First-principles data

## Ba2MgO2Cl2 (I4/mmm)
r2SCAN results
energy offset between the first and second valence bands: 0.40 eV